First-principles data

Task: estimate the r2SCAN+rVV10 result for KCeSiS4 [No. 4] (at 300 K).
Answer: a-axis lattice thermal conductivity 0.93 W/mK, b-direction phonon thermal conductivity k_ph 1.1 W/mK and κ_L along c 0.66 W/mK

Task: estimate the r2SCAN meta-GGA result for CuFeCr4S8 [F-43m] (at 300 K).
Answer: lattice component of thermal conductivity (κ_l) 14 W/mK, monoisotopic lattice thermal conductivity 14 W/mK, phonon thermal conductivity for a grain size of 100 nm 6.3 W/mK, phonon thermal diffusivity 6.6 mm²/s, volumetric specific heat at constant volume 2.11 MJ/(m³ K) and mode-heat-capacity-weighted average anharmonic linewidth as a percentage of frequency 0.71

Q: What does r2SCAN meta-GGA give for TiAl3 (titanium trialuminide) [No. 139] (at 600 K) (remark: metallic, and in good metals electrons carry most of the heat; by r2SCAN, their part is 53 W/(m K) at 300 K; the lattice part leaves out scattering by electrons, so may be too high)?
A: The a-axis lattice thermal conductivity is 16 W/mK, the b-direction phonon thermal conductivity k_ph is 16 W/mK and the κ_L along c is 6.5 W/mK.

Task: estimate the r2SCAN+U result for orthorhombic erbium manganite (at 300 K).
Answer: lattice component of thermal conductivity (κ_l) 5.1 W/mK, monoisotopic lattice thermal conductivity 5.1 W/mK, phonon thermal conductivity for a grain size of 100 nm 3.7 W/mK, phonon thermal diffusivity 1.7 mm²/s, volumetric specific heat at constant volume 2.93 MJ/(m³ K) and mode-heat-capacity-weighted average anharmonic linewidth as a percentage of frequency 2.0

Q: What does r2SCAN+rVV10 give for α-V2O5 [Pmmn] (at 600 K)?
A: The lattice component of thermal conductivity (κ_l) is 3.6 W/mK, the monoisotopic lattice thermal conductivity is 3.6 W/mK, the phonon thermal conductivity for a grain size of 100 nm is 3.2 W/mK, the phonon thermal diffusivity is 1.2 mm²/s, the volumetric specific heat at constant volume is 3.01 MJ/(m³ K) and the mode-heat-capacity-weighted average anharmonic linewidth as a percentage of frequency is 5.5.

Q: What does r2SCAN+rVV10 give for Cs2SrCd2Te4 [No. 12] (at 300 K)?
A: The a-axis lattice thermal conductivity is 0.70 W/mK, the b-direction phonon thermal conductivity k_ph is 1.2 W/mK and the κ_L along c is 0.61 W/mK.

Task: estimate the r2SCAN meta-GGA result for Mn3GaVSe8 [No. 160] (at 300 K) (remark: metallic, and in good metals electrons carry most of the heat; the lattice part leaves out scattering by electrons, so may be too high).
Answer: lattice component of thermal conductivity (κ_l) 1.9 W/mK, monoisotopic lattice thermal conductivity 1.9 W/mK, phonon thermal conductivity for a grain size of 100 nm 1.2 W/mK, phonon thermal diffusivity 1.0 mm²/s, volumetric specific heat at constant volume 1.77 MJ/(m³ K) and mode-heat-capacity-weighted average anharmonic linewidth as a percentage of frequency 3.0

Q: What does r2SCAN meta-GGA give for Bi2CuO4 (copper bismuth oxide) [No. 108] (at 600 K)?
A: The lattice component of thermal conductivity (κ_l) is 2.9 W/mK, the monoisotopic lattice thermal conductivity is 2.9 W/mK, the phonon thermal conductivity for a grain size of 100 nm is 2.3 W/mK, the phonon thermal diffusivity is 1.1 mm²/s, the volumetric specific heat at constant volume is 2.53 MJ/(m³ K) and the mode-heat-capacity-weighted average anharmonic linewidth as a percentage of frequency is 5.4.

Q: What does r2SCAN meta-GGA give for La2O2Se (lanthanum oxyselenide) [No. 194] (at 600 K)?
A: The lattice component of thermal conductivity (κ_l) is 4.2 W/mK, the monoisotopic lattice thermal conductivity is 4.3 W/mK, the phonon thermal conductivity for a grain size of 100 nm is 3.2 W/mK, the phonon thermal diffusivity is 2.2 mm²/s, the volumetric specific heat at constant volume is 1.92 MJ/(m³ K) and the mode-heat-capacity-weighted average anharmonic linewidth as a percentage of frequency is 3.9.

Q: What does r2SCAN meta-GGA give for Rh [Fm-3m] (at 600 K) (remark: metallic, and in good metals electrons carry most of the heat; by r2SCAN, their part is 160 W/(m K) at 300 K; the lattice part leaves out scattering by electrons, so may be too high)?
A: The lattice component of thermal conductivity (κ_l) is 18 W/mK, the monoisotopic lattice thermal conductivity is 18 W/mK, the phonon thermal conductivity for a grain size of 100 nm is 14 W/mK, the phonon thermal diffusivity is 5.9 mm²/s, the volumetric specific heat at constant volume is 2.97 MJ/(m³ K) and the mode-heat-capacity-weighted average anharmonic linewidth as a percentage of frequency is 0.92.

Q: What does r2SCAN meta-GGA give for CaLa2HfO6 [No. 14] (at 300 K)?
A: The a-axis lattice thermal conductivity is 2.5 W/mK, the b-direction phonon thermal conductivity k_ph is 2.2 W/mK and the κ_L along c is 2.2 W/mK.

Task: estimate the r2SCAN meta-GGA result for SrZn2WN4 [No. 121] (at 300 K).
Answer: a-axis lattice thermal conductivity 7.9 W/mK, b-direction phonon thermal conductivity k_ph 7.9 W/mK and κ_L along c 5.2 W/mK